Simulation summary

As measured, InCuSe2 (I-42d) has an electron affinity of 4.58 eV. According to PBE, a (110) slab of α-InCuSe₂ (8.2 Å thick) has an electron affinity (EA) of 4.09 eV.

According to optB88-vdW, a 2D sheet of monoclinic ordered Hf₀.₅Zr₀.₅Se₂ (C2/m) (1-layer-thick film) has an electron affinity (EA) of 5.31 eV.

At the PBEsol level, the (11-20) surface of ZnSiP2 (R3m) (3.8 Å film) shows an electron affinity (EA) of 4.35 eV.

According to PBE+D3(BJ), a 2D sheet of monoclinic ordered Cd₀.₅Mg₀.₅Cl₂ (C2/m) (number of layers: 5) has an electron affinity (EA) of 3.88 eV.